First-principles data

Compound; Space group; System; Method; Remark; Specific surface energy [J/m²]
MgNiP; P4/nmm; (100) surface, 11.3 Å film; PBEsol; -; 1.2
half-Heusler ScNiBi(110) slab; -; 10.9 Å thin film; r2SCAN+SOC; doubtful: it includes the strain energy of another functional's geometry; 1.3